compound & space group & functional & remark & formation energy [eV/atom] \\
\hline
InGa6P7 & R3 & LDA & doubtful: it includes the strain energy of another functional's geometry & -0.4 \\
hexagonal Ga₂MnMg₆ & P6̄2m & LDA & not the ground state; doubtful: it includes the strain energy of another functional's geometry & 0.1 \\
tetragonal Zn₂Pd₃Nb & P4/mmm & HSE & doubtful: it includes the strain energy of another functional's geometry & -0.6 \\
Al3InGa2Te6 & Cm & PET-OMat-S (machine-learned potential) & - & -0.2 \\
cubic Sn₂Ti₆O & Fm3̄m & r²SCAN & - & -0.9 \\
Fe3Co2Ni3 & P3m1 & LDA & doubtful: it includes the strain energy of another functional's geometry & 0.0 \\
Ti2In & Cmcm & GGA-PBEsol & - & -0.2 \\
tetragonal In₄AgRh₅ & P4/mmm & r2SCAN+D3(BJ)-ATM & - & -0.4 \\